Formula & Space group & Case & Functional & Remark & Result & expt. \\
\hline
Fe-Co-Ni compound Fe$_2$CoNi & P2/m & - & r2SCAN & - & density of states within about 0.2 eV of the Fermi level 0.679 states/eV per atom; mean Fermi velocity 3.789 10⁵ m/s; spin polarisation near the Fermi level -61.86 %; largest spin moment on one atom 2.799 μB & - \\
hafnium vanadium titanium oxide (HfVTi$_2$O$_8$) & Cmm2 & - & optB86b-vdW & doubtful & spin polarisation near the Fermi level 91.60 % & - \\
titanium orthosilicate & Pmma & - & PET-OMAD-S (machine-learned potential) & - & volume 20.4 Å³ per atom & - \\
lithium titanium oxide (Li$_8$TiO$_6$) & P6$_3$cm & - & MACE-MPA-0 (machine-learned potential) & - & volume 9.9 Å³ per atom & - \\
1T-platinum diselenide & P$\bar{3}$m1 & using the PtS$_2$ cell parameters & HSEsol & - & calculated band gap 0.00 eV & PtSe2 (1T, P-3m1): band gap = 0.62 eV (film, bilayer, scanning tunneling spectroscopy) \\
tantalum niobium nitride (TaNb$_2$N$_3$) & Cm & - & PBEsol & - & density of states within about 0.2 eV of the Fermi level 0.088 states/eV per atom & - \\
pyrochlore lutetium hafnate & Fd$\bar{3}$m & - & PBEsol & doubtful & hole mass (harmonic mean over directions) 0.750 m_e & - \\
Pd-Ni-Al compound PdNi$_3$Al$_4$ & P4/mmm & - & rSCAN & doubtful: it includes the strain energy of another functional's geometry & formation energy -0.73 eV per atom & - \\
rhodochrosite (manganese carbonate) & R$\bar{3}$c & AFM stacking of FM (10$\bar{1}$0) layers & PBEsol+U & - & largest spin moment on one atom 4.647 μB & MnCO3 (calcite, R-3c): ordered moment = 5 μB (for Mn) \\
cesium potassium oxide (CsKO) & F$\bar{4}$3m & -0.8% equibiaxial strain in (111) & LDA & - & static dielectric constant 11.3 & - \\
rock-salt scandium antimonide & - & - & r²SCAN+rVV10 & - & density of states within about 0.2 eV of the Fermi level 0.147 states/eV per atom & - \\
potassium aluminum niobium oxide (KAlNb$_2$O$_6$) & P4/mmm & - & r2SCAN & - & formation energy -2.35 eV per atom & - \\
V & Im-3m & - & PBEsol & - & density of states within about 0.2 eV of the Fermi level 1.725 states/eV per atom; mean Fermi velocity 4.037 10⁵ m/s; shear modulus (Hill average) 41.76 GPa; elastic constant C11 291.8 GPa; elastic constant C12 149.4 GPa; elastic constant C44 28.77 GPa & shear modulus = 46.7 GPa (A2), C11 = 231.32 GPa (cubic, single crystal, 100 K), C12 = 118.7 GPa (single crystal, 298 K, adiabatic), C44 = 43.53 GPa (cubic, single crystal, 200 K) \\
TiMoN2 & Pmm2 & -1% biaxial strain in the (100) plane & PBE & doubtful & density of states within about 0.2 eV of the Fermi level 0.073 states/eV per atom & - \\
Ni$_6$BAs$_2$ & P$\bar{6}$2m & - & LDA & - & lowest optical phonon at the zone centre (negative if imaginary) 144.3 cm⁻¹ & - \\
yttrium bismuthide & Fm$\bar{3}$m & using the YSb cell parameters & PBE & - & bulk modulus 71 GPa & - \\